| formula | case | functional | remark | result |
|---|---|---|---|---|
| amorphous InGaZnO_x (In/Ga/Zn molar ratio 1/4/1) | Zn atom (neighbours O at 1.92, 1.94, 2.03 and 2.40 Å; nearest metal Ga at 2.94 Å; 2.0 Å from the defect) at an O vacancy (charge +1; the missing O was bonded to 1 In, 2 Ga and 1 Zn; nearest metals Ga at 1.7 Å, Zn at 2.0 Å, Ga at 2.3 Å, In at 2.4 Å and Ga at 3.5 Å) | r2SCAN | a learned potential made the glass; this form is never the stable one in HSE06 | s-projected atomic spin population (PAW sphere) 0.017 electrons; p contribution to the atom's net spin in its projector augmented-wave (PAW) sphere 0.032 electrons; d contribution to the atomic spin moment inside the PAW sphere 0.016 electrons |
| amorphous indium gallium oxide with an atomic In:Ga ratio of 1:5 | O atom (neighbours Ga at 1.84 Å (which has 3 O), Ga at 1.88 Å (4 O), In at 2.20 Å (5 O); 2.05 Å from the defect) at an O vacancy (charge +1; the missing O was bonded to 1 In and 2 Ga; nearest metals Ga at 1.5 Å, Ga at 2.0 Å, In at 2.5 Å, Ga at 3.3 Å and Ga at 3.6 Å) | LAK on r2SCAN geometries | a learned potential made the glass; this form is never the stable one in HSE06 | s-projected atomic spin population (PAW sphere) 0.007 electrons; p contribution to the atom's net spin in its projector augmented-wave (PAW) sphere 0.078 electrons |
| InGaZnO₄ in a low-density amorphous state at 4.75 g/cm³ | Ga atom (neighbours O at 1.83, 1.86 and 1.91 Å; nearest metal Ga at 3.18 Å; 2.68 Å from the defect) with the most spin in its sphere at an O vacancy holding one H (charge 0; as H on metal; the missing O was bonded to 2 Ga and 1 Zn; nearest metals Zn at 1.7 Å, Ga at 1.7 Å, Ga at 2.7 Å, Ga at 3.6 Å and In at 3.8 Å) | LAK on r2SCAN geometries | a learned potential made the glass; it may ionize in a larger cell; this form is never the stable one in HSE06 | s-projected atomic spin population (PAW sphere) 0.097 electrons; p contribution to the atom's net spin in its projector augmented-wave (PAW) sphere 0.075 electrons; d contribution to the atomic spin moment inside the PAW sphere 0.006 electrons |
| amorphous In-Ga-Zn oxide (In:Ga:Zn = 4:2:3) | In atom (neighbours O at 2.13, 2.20, 2.21, 2.26, 2.26 and 2.33 Å; nearest metal Zn at 3.10 Å; 4.94 Å from the defect) at an O vacancy (charge +1; the missing O was bonded to 3 In and 1 Zn; nearest metals Zn at 2.0 Å, In at 2.1 Å, In at 2.5 Å, In at 3.0 Å and Zn at 3.6 Å) | r2SCAN | a learned potential made the glass; it may ionize in a larger cell; this form is never the stable one in HSE06 | s-projected atomic spin population (PAW sphere) 0.007 electrons; p contribution to the atom's net spin in its projector augmented-wave (PAW) sphere 0.003 electrons; d contribution to the atomic spin moment inside the PAW sphere 0.001 electrons |